Relaxed structures from a DFT study of a Si dangling bond (backed by three O) near the interface of SiO2 on Si(001) (model 4)

They can include metastable forms and reference structures, such as a clean host or a free molecule. Learned potentials proposed many of the starting structures, and made any amorphous part.

A reaction's end (H7O110Si165, net moment 1 μB), relaxed in r2SCAN:
282
Lattice="11.5491 0 0 0 11.5491 0 0.6552 -0.0234 34.7783" pbc="T T T"
Si 10.501 0.018 0.221
O 7.768 7.35 0.254
Si 6.176 11.216 0.359
O 9.932 1.508 0.52
Si 6.214 7.728 0.539
Si 1.32 0.009 0.769
Si 1.334 3.958 0.792
O 6.248 1.206 0.89
Si 10.492 4.209 0.925
O 5.552 6.351 1.082
Si 1.498 7.698 1.051
Si 10.653 7.719 1.053
O 9.707 10.762 1.385
O 5.911 3.778 1.662
Si 1.874 1.956 2.016
Si 9.829 2.271 2.004
Si 6.007 9.555 2.019
Si 5.982 2.204 2.164
Si 1.995 5.729 2.228
Si 1.948 9.701 2.151
Si 5.855 5.303 2.291
Si 9.956 5.922 2.349
Si 9.887 9.454 2.36
Si 3.916 1.887 3.328
Si 4.008 9.605 3.348
Si 7.933 1.953 3.439
Si 0.089 1.926 3.528
Si 7.883 5.73 3.477
Si 7.849 9.514 3.512
Si 3.931 5.638 3.577
Si 0.208 9.637 3.729
Si 0.223 5.759 3.76
Si 3.984 7.676 4.789
Si 4.002 11.526 4.751
Si 7.894 11.527 4.783
Si 3.928 3.71 4.881
Si 7.912 3.822 4.875
Si 7.818 7.623 4.889
Si 0.16 0.049 4.963
Si 0.147 3.782 4.981
Si 0.203 7.699 5.043
Si 5.937 -0.004 6.138
Si 5.921 3.792 6.174
Si 5.882 7.662 6.207
Si 2.132 11.542 6.239
Si 2.077 3.761 6.312
Si 9.769 3.814 6.304
Si 2.154 7.686 6.304
Si 9.75 7.665 6.264
Si 9.752 11.532 6.254
Si 5.917 9.614 7.537
Si 5.938 1.89 7.565
Si 9.756 1.887 7.64
Si 2.112 5.727 7.62
Si 5.902 5.722 7.551
Si 9.772 5.75 7.625
Si 2.117 9.624 7.632
Si 9.758 9.595 7.604
Si 2.107 1.867 7.669
Si 7.824 5.744 8.933
Si 7.823 9.591 8.937
Si 4.047 1.905 8.988
Si 7.83 1.898 8.978
Si 11.697 1.875 8.985
Si 4.029 5.722 8.976
Si 11.712 5.74 8.958
Si 4.044 9.618 8.985
Si 11.699 9.588 8.956
Si 7.841 3.845 10.319
Si 11.7 3.822 10.329
Si 4.037 7.655 10.321
Si 7.833 7.659 10.302
Si 11.71 7.653 10.321
Si 7.828 11.502 10.304
Si 11.676 11.502 10.333
Si 4.039 -0.006 10.351
Si 4.038 3.825 10.366
Si 2.079 3.82 11.686
Si 5.966 3.851 11.733
Si 9.762 3.851 11.688
Si 2.099 7.629 11.667
Si 5.947 7.647 11.711
Si 9.764 7.654 11.663
Si 2.072 11.505 11.653
Si 5.96 11.537 11.718
Si 9.732 11.518 11.677
Si 2.045 1.879 13.004
Si 9.698 1.916 13.023
Si 2.102 9.563 12.985
Si 5.925 9.587 13.034
Si 9.762 9.579 13.01
Si 6.02 1.926 13.074
Si 2.093 5.726 13.085
Si 5.973 5.753 13.14
Si 9.769 5.764 13.089
Si 4.026 1.826 14.267
Si 11.62 1.896 14.325
Si 11.725 9.586 14.31
Si 11.7 5.774 14.447
Si 3.993 9.512 14.377
Si 7.846 9.623 14.374
Si 4.02 5.698 14.471
Si 7.892 2.006 14.567
Si 7.894 5.79 14.552
Si 4.05 11.47 15.635
Si 11.717 11.506 15.642
Si 3.971 3.665 15.685
Si 11.605 3.791 15.723
Si 3.979 7.635 15.82
Si 7.835 7.787 15.83
Si 11.698 7.753 15.775
Si 7.917 11.516 15.754
Si 8.002 3.952 16.08
Si 2.119 0.282 16.885
Si 2.009 3.362 16.862
Si 5.956 0.046 17.01
Si 9.866 11.29 17.047
Si 9.781 8.171 17.099
O 6.785 3.997 17.213
Si 5.905 7.594 17.175
Si 2.036 7.704 17.171
O 2.042 1.825 17.436
Si 5.428 3.116 17.425
Si 9.962 4.007 17.415
O 5.92 1.579 17.537
O 9.84 9.737 17.639
H 5.941 6.245 17.794
O 1.955 4.322 18.166
O 2.212 10.887 18.197
O 10.021 0.803 18.276
O 5.95 10.625 18.326
O 9.762 7.251 18.45
Si 1.858 5.874 18.599
O 4.63 3.329 18.827
Si 2.423 9.402 18.803
Si 5.547 9.152 18.879
Si 9.861 2.261 18.984
Si 10.36 5.822 18.975
O 3.967 9.171 19.239
O 0.396 6.022 19.297
H 8.85 10.238 19.501
O 3.127 6.084 19.565
O 8.449 2.402 19.772
O 8.447 10.956 20.003
O 11.036 2.511 20.09
O 1.586 9.456 20.193
O 6.321 8.82 20.286
Si 4.586 2.799 20.363
O 9.653 5.545 20.41
H 7.852 10.516 20.617
O 6.038 2.224 20.724
O 5.435 6.369 20.711
O 0.89 0.458 20.78
O 3.603 1.587 20.817
Si 3.971 5.708 20.874
Si 7.566 2.404 21.119
O 4.151 4.129 21.179
Si 6.328 7.566 21.33
Si 11.694 1.768 21.366
Si 1.359 10.565 21.362
O 7.84 7.081 21.529
Si 9.299 6.422 21.732
Si 10.36 9.22 21.745
O 7.69 3.811 21.928
O 10.386 7.597 21.971
O 3.121 6.342 22.077
O 8.007 1.269 22.193
O 1.021 2.834 22.234
O 2.729 10.939 22.151
Si 3.621 0.761 22.254
O 11.756 9.893 22.3
O 10.608 1.163 22.385
H 4.981 0.365 22.614
O 9.081 9.808 22.582
O 5.688 7.968 22.758
O 9.304 5.466 23.047
Si 9.265 1.382 23.221
Si 8.403 4.152 23.341
O 3.043 1.758 23.412
Si 1.925 2.916 23.596
Si 2.852 5.974 23.614
O 9.271 2.881 23.848
O 2.571 4.391 23.791
O 1.556 6.85 24.05
Si 8.738 10.237 24.099
O 9.173 0.236 24.349
Si 5.391 7.541 24.287
O 4.201 6.445 24.408
O 7.15 10.154 24.351
O 7.303 4.449 24.491
O 1.049 2.628 24.94
O 6.749 6.944 24.96
O 9.535 9.212 25.042
O 5.028 8.869 25.142
Si 0.915 7.057 25.51
Si 7.229 5.565 25.648
Si 6.108 10.007 25.575
O 11.169 6.097 25.733
O 11.961 8.573 25.837
O 5.201 2.416 25.922
O 5.3 11.37 25.866
H 5.448 3.294 26.232
Si 10.467 9.027 26.339
O 8.649 5.661 26.39
Si 0.934 2.295 26.514
O 2.107 6.567 26.49
Si 5.497 1.116 26.819
O 11.269 1.265 26.782
O 6.128 5.126 26.771
Si 10.053 6.232 26.911
O 6.984 9.55 26.878
O 2.289 1.579 27.015
O 10.395 10.383 27.172
O 9.896 7.811 27.256
O 7.01 1.063 27.385
O 0.711 3.613 27.425
Si 10.654 0.248 27.873
O 2.692 10.688 27.932
Si 2.592 6.589 28.02
O 4.529 1.021 28.137
Si 5.722 5.923 28.136
O 4.129 6.12 28.149
Si 2.941 0.726 28.208
O 10.569 5.435 28.221
O 6.564 7.303 28.232
O 4.862 9.238 28.234
Si 6.438 8.919 28.265
O 9.342 0.948 28.48
O 2.454 8.113 28.523
Si 11.914 4.623 28.638
Si 7.816 1.349 28.745
Si 3.348 9.434 28.704
O 1.625 5.622 28.874
O 7.634 2.917 29.113
O 11.629 11.456 29.11
O 6.18 5.084 29.422
O 7.221 9.532 29.535
O 2.297 1.099 29.667
O 7.244 0.535 30.013
O 11.657 3.886 30.04
Si 6.738 3.761 30.15
Si 0.945 0.459 30.347
O 3.431 9.749 30.27
O 5.448 2.954 30.719
H 7.082 6.861 30.748
Si 7.301 10.637 30.728
O 11.599 1.537 31.143
O 7.656 4.225 31.402
O 1.321 10.804 31.369
Si 11.655 3.12 31.457
O 6.891 7.467 31.469
Si 2.539 9.766 31.6
O 8.672 10.585 31.603
O 6.031 10.519 31.718
O 2.009 8.285 32.007
Si 5.004 2.603 32.244
O 4.357 7.103 32.222
O 4.514 1.08 32.328
O 1.436 3.303 32.336
O 10.431 3.637 32.369
Si 5.91 7.009 32.663
O 3.588 10.229 32.735
Si 4.934 11.117 32.738
O 3.902 3.647 32.774
O 2.196 5.721 32.792
Si 2.87 7.188 32.849
Si 7.179 4.205 32.965
Si 9.214 10.315 33.109
O 6.306 2.856 33.186
Si 2.449 4.17 33.236
O 6.244 5.506 33.167
O 9.538 8.732 33.151
O 10.05 6.117 33.27
O 10.6 11.079 33.53
Si 10.006 4.519 33.667
O 6.149 8.041 33.896
O 8.44 4.173 33.954
Si 9.779 7.475 34.135
O 8.087 10.803 34.177
O 5.478 11.107 34.25
H 2.741 0.064 34.294
O 2.933 7.666 34.385

A reaction's end (H7O110Si165, net moment 1 μB), relaxed in r2SCAN:
282
Lattice="11.5491 0 0 0 11.5491 0 0.6552 -0.0234 34.7783" pbc="T T T"
Si 10.493 0.018 0.224
O 7.755 7.353 0.243
Si 6.172 11.213 0.367
O 9.921 1.506 0.52
Si 6.203 7.73 0.543
Si 1.311 0.009 0.772
Si 1.324 3.957 0.796
O 6.245 1.205 0.888
Si 10.483 4.208 0.926
O 5.546 6.348 1.08
Si 1.488 7.695 1.052
Si 10.643 7.717 1.055
O 9.694 10.756 1.379
O 5.905 3.776 1.655
Si 1.868 1.954 2.017
Si 9.819 2.269 2.006
Si 6 9.553 2.025
Si 5.976 2.203 2.164
Si 1.987 5.728 2.228
Si 1.942 9.698 2.15
Si 5.847 5.299 2.289
Si 9.946 5.92 2.347
Si 9.878 9.453 2.361
Si 3.911 1.883 3.328
Si 4 9.6 3.349
Si 7.926 1.95 3.441
Si 0.081 1.924 3.526
Si 7.874 5.727 3.476
Si 7.843 9.509 3.515
Si 3.924 5.633 3.576
Si 0.201 9.635 3.726
Si 0.213 5.756 3.758
Si 3.979 7.67 4.789
Si 3.995 11.521 4.752
Si 7.887 11.523 4.783
Si 3.921 3.706 4.881
Si 7.905 3.819 4.875
Si 7.811 7.617 4.89
Si 0.153 0.045 4.96
Si 0.139 3.78 4.98
Si 0.195 7.696 5.04
Si 5.931 11.538 6.136
Si 5.913 3.787 6.173
Si 5.875 7.654 6.208
Si 2.124 11.538 6.237
Si 2.069 3.758 6.31
Si 9.762 3.81 6.304
Si 2.146 7.681 6.301
Si 9.744 7.658 6.265
Si 9.746 11.526 6.252
Si 5.91 9.607 7.534
Si 5.93 1.883 7.56
Si 9.75 1.88 7.637
Si 2.105 5.722 7.617
Si 5.894 5.715 7.553
Si 9.766 5.744 7.629
Si 2.11 9.619 7.626
Si 9.752 9.589 7.602
Si 2.098 1.862 7.664
Si 7.816 5.736 8.936
Si 7.816 9.582 8.934
Si 4.039 1.898 8.979
Si 7.823 1.891 8.974
Si 11.691 1.869 8.982
Si 4.019 5.715 8.977
Si 11.708 5.733 8.96
Si 4.036 9.61 8.979
Si 11.694 9.58 8.954
Si 7.835 3.834 10.319
Si 11.698 3.812 10.331
Si 11.706 7.647 10.322
Si 4.025 7.651 10.322
Si 7.826 7.653 10.302
Si 4.031 11.535 10.343
Si 7.821 11.494 10.299
Si 11.671 11.495 10.329
Si 4.031 3.812 10.364
Si 2.069 11.496 11.646
Si 2.078 3.804 11.686
Si 5.956 3.836 11.727
Si 9.758 3.846 11.683
Si 2.091 7.622 11.673
Si 5.935 7.638 11.704
Si 9.758 7.647 11.659
Si 5.948 11.528 11.707
Si 9.726 11.515 11.668
Si 2.047 1.859 13.007
Si 9.694 1.911 13.015
Si 2.096 9.563 12.988
Si 5.905 9.582 13.023
Si 9.755 9.577 13.001
Si 6.008 1.91 13.069
Si 2.094 5.71 13.079
Si 5.963 5.741 13.126
Si 9.765 5.758 13.087
Si 4.024 1.803 14.283
Si 11.613 1.893 14.322
Si 11.708 9.6 14.313
Si 11.701 5.758 14.442
Si 3.986 9.505 14.387
Si 7.835 9.614 14.355
Si 4.019 5.679 14.469
Si 7.886 5.774 14.544
Si 7.888 2.001 14.561
Si 3.974 3.651 15.692
Si 11.616 3.777 15.726
Si 11.717 7.75 15.747
Si 4.05 11.45 15.669
Si 7.902 11.5 15.737
Si 11.712 11.518 15.661
Si 3.977 7.617 15.816
Si 7.8 7.778 15.803
Si 7.987 3.938 16.068
Si 2.112 0.292 16.904
Si 2.016 3.36 16.873
Si 5.97 0.046 17.031
Si 9.774 8.066 17.01
Si 9.839 11.336 17.033
O 6.787 3.988 17.224
Si 5.896 7.594 17.184
Si 2.036 7.704 17.171
Si 5.429 3.108 17.435
Si 9.95 3.964 17.392
O 2.04 1.828 17.473
O 5.924 1.571 17.582
O 9.859 9.698 17.739
H 5.963 6.262 17.839
O 1.971 4.325 18.179
O 2.134 10.891 18.216
O 9.871 0.699 18.408
O 9.769 7.217 18.407
O 6.08 10.636 18.364
Si 1.842 5.877 18.594
O 4.642 3.337 18.844
Si 2.427 9.41 18.794
H 9.958 9.669 18.775
Si 10.348 5.779 18.947
Si 5.573 9.174 18.876
Si 9.816 2.246 18.992
O 3.988 9.266 19.202
O 0.375 5.995 19.296
O 3.096 6.127 19.573
O 8.405 2.362 19.797
O 10.998 2.491 20.094
O 1.607 9.44 20.203
O 9.943 9.864 20.236
O 6.312 8.814 20.289
H 9.434 10.685 20.287
Si 4.556 2.824 20.379
O 9.611 5.542 20.376
O 5.4 6.368 20.737
O 0.88 0.456 20.762
O 3.596 1.586 20.821
O 6.01 2.298 20.811
Si 3.925 5.729 20.883
Si 7.546 2.458 21.159
O 4.069 4.144 21.178
Si 6.29 7.576 21.339
Si 1.36 10.565 21.347
Si 11.681 1.757 21.364
O 7.795 7.068 21.551
Si 9.272 6.453 21.673
O 10.322 7.691 21.767
Si 10.296 9.299 21.767
O 7.74 3.868 21.935
O 3.08 6.368 22.086
O 8.006 1.306 22.212
O 0.984 2.822 22.248
O 11.72 9.899 22.248
O 2.702 10.954 22.17
Si 3.607 0.771 22.264
O 10.582 1.115 22.358
H 4.962 0.364 22.631
O 9.057 9.884 22.616
O 5.656 7.992 22.764
O 9.366 5.536 23.017
Si 9.274 1.417 23.234
Si 8.474 4.216 23.338
O 3.031 1.78 23.412
Si 1.903 2.926 23.605
Si 2.821 5.994 23.622
O 9.35 2.932 23.811
O 2.535 4.409 23.789
O 1.524 6.869 24.058
Si 8.713 10.292 24.145
Si 5.366 7.556 24.293
O 9.158 0.291 24.381
O 4.173 6.462 24.412
O 7.13 10.197 24.379
O 7.381 4.486 24.495
O 6.73 6.954 24.949
O 1.036 2.634 24.95
O 9.527 9.248 25.051
O 5.012 8.883 25.153
Si 0.895 7.078 25.524
Si 6.084 10.022 25.601
Si 7.231 5.592 25.656
O 11.142 6.128 25.746
O 11.948 8.6 25.838
O 5.217 2.428 25.928
O 5.272 11.381 25.893
H 5.448 3.307 26.25
O 8.631 5.713 26.429
Si 10.46 9.059 26.352
Si 0.926 2.322 26.533
O 2.086 6.58 26.496
Si 5.492 1.131 26.838
O 11.256 1.302 26.808
O 6.116 5.133 26.756
Si 10.043 6.269 26.942
O 6.974 9.556 26.888
O 2.279 1.606 27.034
O 10.388 10.421 27.167
O 9.893 7.85 27.278
O 7.007 1.056 27.396
O 0.705 3.655 27.421
Si 10.649 0.274 27.895
O 2.7 10.712 27.934
Si 2.583 6.609 28.024
Si 5.711 5.927 28.129
O 4.119 6.135 28.132
Si 2.936 0.749 28.225
O 4.522 1.058 28.153
O 10.567 5.468 28.242
O 6.556 7.304 28.22
O 4.859 9.248 28.247
Si 6.433 8.92 28.278
O 9.334 0.959 28.506
O 2.447 8.136 28.513
Si 11.911 4.646 28.652
Si 3.344 9.454 28.711
Si 7.803 1.35 28.763
O 1.621 5.646 28.887
O 7.616 2.918 29.119
O 11.631 11.461 29.117
O 6.158 5.076 29.406
O 7.224 9.53 29.542
O 2.289 1.112 29.683
O 7.226 0.531 30.023
O 11.655 3.891 30.041
Si 6.717 3.764 30.153
O 3.416 9.764 30.275
Si 0.938 0.466 30.363
O 5.429 2.956 30.72
Si 7.294 10.634 30.741
H 7.151 6.813 30.818
O 11.582 1.545 31.143
O 7.634 4.243 31.398
O 1.313 10.812 31.382
Si 11.644 3.127 31.464
O 6.874 7.463 31.469
Si 2.529 9.768 31.611
O 8.669 10.589 31.606
O 6.022 10.505 31.723
O 1.998 8.285 32.002
Si 4.993 2.598 32.248
O 4.346 7.11 32.217
O 4.513 1.072 32.323
O 1.427 3.302 32.337
O 10.417 3.647 32.363
Si 5.895 7.012 32.67
O 3.581 10.224 32.742
Si 4.928 11.111 32.747
O 3.89 3.638 32.78
O 2.192 5.717 32.782
Si 2.859 7.186 32.848
Si 7.165 4.21 32.967
O 9.535 8.733 33.146
Si 9.21 10.316 33.115
O 6.301 2.854 33.179
Si 2.439 4.168 33.244
O 6.225 5.506 33.169
O 10.04 6.12 33.266
O 10.595 11.083 33.528
Si 9.997 4.525 33.671
O 8.429 4.179 33.949
O 6.129 8.043 33.902
Si 9.773 7.478 34.136
O 8.078 10.8 34.176
H 2.726 0.066 34.293
O 5.473 11.106 34.255
O 2.919 7.662 34.382

A reaction's end (H7O110Si165, net moment 1 μB), relaxed in r2SCAN:
282
Lattice="11.5491 0 0 0 11.5491 0 0.6552 -0.0234 34.7783" pbc="T T T"
Si 10.494 0.016 0.225
O 7.761 7.348 0.253
Si 6.171 11.215 0.36
O 9.925 1.505 0.521
Si 6.207 7.727 0.54
Si 1.313 0.006 0.771
Si 1.326 3.957 0.793
O 6.245 1.204 0.891
Si 10.483 4.207 0.925
O 5.545 6.349 1.083
Si 1.49 7.697 1.05
Si 10.644 7.717 1.054
O 9.7 10.761 1.39
O 5.904 3.775 1.663
Si 1.866 1.954 2.016
Si 9.82 2.269 2.005
Si 5.999 9.553 2.019
Si 5.975 2.202 2.165
Si 1.986 5.728 2.228
Si 1.939 9.698 2.155
Si 5.847 5.301 2.291
Si 9.947 5.919 2.348
Si 9.878 9.451 2.361
Si 3.909 1.883 3.327
Si 4 9.6 3.348
Si 7.925 1.949 3.442
Si 0.081 1.922 3.527
Si 7.874 5.726 3.478
Si 7.84 9.509 3.513
Si 3.923 5.634 3.577
Si 0.198 9.631 3.731
Si 0.213 5.755 3.76
Si 3.976 7.671 4.789
Si 3.993 11.521 4.751
Si 7.885 11.522 4.784
Si 3.919 3.706 4.88
Si 7.903 3.818 4.877
Si 7.808 7.618 4.891
Si 0.149 0.043 4.962
Si 0.137 3.778 4.98
Si 0.193 7.693 5.044
Si 5.928 11.538 6.138
Si 5.91 3.786 6.175
Si 5.872 7.655 6.209
Si 2.123 11.535 6.237
Si 2.068 3.754 6.309
Si 9.76 3.808 6.305
Si 2.144 7.68 6.303
Si 9.74 7.658 6.267
Si 9.743 11.525 6.255
Si 5.906 9.607 7.539
Si 5.927 1.883 7.565
Si 9.746 1.88 7.64
Si 2.102 5.72 7.617
Si 5.89 5.715 7.554
Si 9.762 5.742 7.629
Si 2.107 9.617 7.631
Si 9.748 9.588 7.606
Si 2.097 1.859 7.665
Si 7.811 5.735 8.936
Si 7.813 9.582 8.938
Si 4.034 1.895 8.984
Si 7.82 1.89 8.978
Si 11.688 1.865 8.982
Si 4.014 5.713 8.977
Si 11.705 5.731 8.958
Si 4.032 9.609 8.985
Si 11.69 9.579 8.957
Si 7.827 3.834 10.322
Si 11.694 3.811 10.327
Si 4.021 7.646 10.323
Si 11.702 7.643 10.322
Si 7.821 7.65 10.305
Si 4.026 11.534 10.349
Si 7.817 11.494 10.304
Si 11.667 11.494 10.332
Si 4.022 3.812 10.363
Si 2.069 3.804 11.692
Si 5.945 3.833 11.729
Si 9.756 3.842 11.681
Si 2.086 7.621 11.676
Si 5.931 7.633 11.711
Si 9.756 7.643 11.661
Si 2.062 11.495 11.656
Si 5.945 11.526 11.715
Si 9.723 11.511 11.674
Si 2.035 1.862 13.017
Si 9.692 1.911 13.015
Si 2.087 9.559 12.995
Si 5.904 9.576 13.028
Si 9.754 9.57 13.004
Si 5.997 1.911 13.074
Si 2.084 5.711 13.087
Si 5.954 5.732 13.134
Si 9.764 5.751 13.084
Si 4.013 1.799 14.289
Si 11.604 1.885 14.333
Si 11.708 9.587 14.319
Si 3.98 9.502 14.387
Si 7.83 9.603 14.352
Si 7.881 2.003 14.547
Si 4.008 5.682 14.477
Si 7.882 5.757 14.532
Si 11.692 5.764 14.45
Si 3.965 3.649 15.694
Si 11.599 3.78 15.729
Si 4.029 11.445 15.674
Si 7.903 11.51 15.709
Si 11.684 11.505 15.665
Si 3.967 7.622 15.825
Si 11.7 7.746 15.773
Si 7.812 7.752 15.788
Si 7.995 3.932 16.079
Si 2.084 0.274 16.912
Si 2.003 3.356 16.872
Si 5.975 0.04 16.999
Si 9.751 8.123 17.048
Si 9.809 11.26 17.05
O 6.779 3.987 17.213
Si 5.905 7.58 17.16
Si 2.03 7.715 17.186
Si 5.425 3.103 17.434
Si 9.954 3.967 17.423
O 5.93 1.569 17.54
O 2.024 1.821 17.452
O 9.752 9.691 17.585
H 5.941 6.237 17.793
O 1.962 4.325 18.169
O 2.117 10.885 18.229
O 9.881 0.721 18.334
O 6.091 10.62 18.315
O 9.734 7.217 18.412
Si 1.85 5.878 18.597
O 4.632 3.31 18.838
Si 5.602 9.161 18.85
Si 2.438 9.416 18.828
Si 9.845 2.214 18.996
Si 10.346 5.804 18.968
O 4.017 9.257 19.144
O 0.381 6.015 19.283
O 3.116 6.105 19.564
H 9.745 9.539 19.584
O 8.447 2.379 19.807
O 11.05 2.438 20.073
H 7.94 11.092 20.169
O 6.334 8.799 20.261
O 1.724 9.434 20.279
O 10.36 9.813 20.265
Si 4.58 2.809 20.384
O 9.648 5.556 20.411
O 5.426 6.366 20.721
O 0.957 0.441 20.837
O 3.626 1.58 20.847
O 6.043 2.281 20.771
Si 3.954 5.723 20.877
Si 7.572 2.439 21.159
O 4.111 4.141 21.175
Si 6.323 7.571 21.326
Si 11.713 1.736 21.375
Si 1.421 10.546 21.426
O 7.828 7.074 21.546
Si 9.304 6.455 21.724
Si 10.402 9.281 21.781
O 7.735 3.851 21.944
O 10.363 7.659 21.901
O 3.104 6.365 22.074
O 8.016 1.301 22.226
O 1.004 2.836 22.239
O 2.777 10.944 22.233
Si 3.646 0.78 22.302
O 10.61 1.135 22.38
O 11.813 9.871 22.353
O 9.122 9.87 22.59
H 5.012 0.421 22.674
O 5.677 7.986 22.748
O 9.351 5.51 23.05
Si 9.289 1.402 23.24
O 3.045 1.796 23.431
Si 8.461 4.189 23.352
Si 1.911 2.939 23.599
Si 2.837 6.001 23.613
O 9.336 2.912 23.839
O 2.546 4.42 23.788
O 1.546 6.881 24.053
Si 8.749 10.267 24.105
Si 5.386 7.556 24.277
O 7.161 10.171 24.347
O 9.178 0.267 24.379
O 4.191 6.466 24.403
O 7.36 4.464 24.506
O 1.038 2.652 24.945
O 6.744 6.95 24.944
O 9.539 9.23 25.046
O 5.035 8.885 25.137
Si 0.911 7.083 25.516
Si 6.117 10.02 25.568
Si 7.238 5.587 25.651
O 11.161 6.128 25.741
O 11.965 8.601 25.848
O 5.225 2.429 25.92
O 5.307 11.383 25.863
H 5.465 3.307 26.238
Si 10.469 9.054 26.345
O 8.644 5.707 26.417
Si 0.931 2.322 26.52
O 2.102 6.58 26.491
Si 5.506 1.127 26.818
O 11.264 1.299 26.794
O 6.13 5.14 26.765
Si 10.055 6.267 26.929
O 6.989 9.56 26.874
O 2.286 1.602 27.018
O 10.389 10.416 27.167
O 9.904 7.846 27.274
O 7.016 1.061 27.392
O 0.714 3.642 27.429
Si 10.654 0.273 27.88
O 2.697 10.709 27.928
Si 2.593 6.607 28.019
O 4.531 1.041 28.131
Si 5.721 5.936 28.131
O 4.129 6.135 28.142
Si 2.944 0.746 28.206
O 10.573 5.464 28.233
O 6.562 7.316 28.23
O 4.866 9.258 28.232
Si 6.44 8.933 28.26
O 9.345 0.968 28.5
O 2.458 8.133 28.514
Si 11.917 4.647 28.645
Si 3.351 9.453 28.7
Si 7.815 1.36 28.753
O 1.629 5.645 28.882
O 7.622 2.928 29.111
O 11.636 11.468 29.107
O 6.174 5.096 29.419
O 7.223 9.545 29.532
O 2.302 1.114 29.668
O 7.243 0.547 30.023
O 11.659 3.904 30.045
Si 6.729 3.773 30.149
Si 0.949 0.471 30.345
O 3.43 9.761 30.267
O 5.437 2.967 30.718
H 7.073 6.871 30.746
Si 7.3 10.646 30.729
O 11.599 1.548 31.138
O 7.648 4.234 31.4
O 1.322 10.815 31.368
Si 11.651 3.129 31.457
O 6.885 7.474 31.47
Si 2.538 9.774 31.597
O 8.67 10.589 31.605
O 6.03 10.523 31.718
O 2.005 8.293 32.003
Si 4.997 2.609 32.243
O 4.351 7.108 32.222
O 4.511 1.084 32.324
O 1.429 3.309 32.341
O 10.424 3.639 32.367
Si 5.903 7.014 32.663
O 3.586 10.233 32.734
Si 4.931 11.122 32.736
O 3.896 3.651 32.779
O 2.191 5.727 32.794
Si 2.863 7.194 32.847
Si 7.172 4.21 32.963
Si 9.209 10.315 33.111
O 6.301 2.86 33.183
Si 2.444 4.176 33.239
O 6.237 5.511 33.167
O 9.531 8.731 33.151
O 10.045 6.117 33.269
O 10.597 11.076 33.533
Si 10 4.52 33.666
O 6.141 8.044 33.898
O 8.432 4.177 33.953
Si 9.772 7.474 34.135
O 8.083 10.801 34.179
O 5.473 11.111 34.249
H 2.734 0.055 34.296
O 2.923 7.672 34.385
